baddeleyite-type hafnia, hydrogen–fluorine defect pair (H_i–F_O), O site, CN = 3 (Hf), d_avg = 2.08 Å, M = 0 μB (q = 0), 1 μB (q = -1) by HISS (remark: one charge is never the lowest (negative U); from an extrapolated curve; such barriers missed their lab check, and real ones can be far lower) -> classical capture barrier from the configuration-coordinate curves (electron capture at charge 0) 0.17 eV, Marcus capture barrier (electron capture at charge 0) 0.19 eV
β-Ga2O3 in C2/m, As on O's site, on the O site with 3 Ga neighbours at a mean 1.87 Å, net spin 1 μB at charge +2 and 0 μB at charge +1, in a metastable form at charge +2 by DD-r²SCAN (remark: one charge is never the lowest (negative U); the host also self-traps holes; from an extrapolated curve; such barriers missed their lab check, and real ones can be far lower) -> classical capture barrier from the configuration-coordinate curves (hole capture at charge +1) 0.18 eV
beta-silicon nitride, titanium in an interstitial position (Ti_i), spin magnetic moments of 3 and 2 μB in charge states +1 and 0, respectively by HISS (remark: one charge is never the lowest (negative U); the carrier changes its orbital on the way; from an extrapolated curve; such barriers missed their lab check, and real ones can be far lower) -> classical capture barrier from the configuration-coordinate curves (electron capture at charge +1) 0.00 eV
CuAu-I ordered In0.5Ga0.5As, indium-site vacancy (V_In), spin magnetic moments of 1 and 2 μB in charge states 0 and -1, respectively by DD-r²SCAN (remark: from an extrapolated curve; such barriers missed their lab check, and real ones can be far lower) -> classical capture barrier from the configuration-coordinate curves (hole capture at charge -1) 0.04 eV, Marcus capture barrier (hole capture at charge -1) 0.04 eV